Calculated properties

[HSE06] h-BN [P63/mmc], N on B's site next to a vacancy of B, at the measured lattice, charge 0, spin 1/2, about Cs symmetry, nucleus: B with 3 N at 1.39 to 1.49 Å, 1.39 Å from the atom with the most spin (remark: in a test radical the isotropic part was over 25% off the all-electron value): isotropic hyperfine parameter a for ¹¹B = 9.27 MHz, ¹¹B anisotropic hyperfine constant b (A∥ = a + 2b) = 5.98 MHz